First-principles data

compound  symmetry  system  functional  net spin on all the Ag atoms [electrons]  net spin on all the Ge atoms [electrons]  net spin on all the O atoms [electrons]
rutile GeO2  P42/mnm  Ag on Ge's site, charge 0, spin 1/2, about D2h symmetry  DD-PBE0 on HSE06 geometries  0.41  0.01  0.58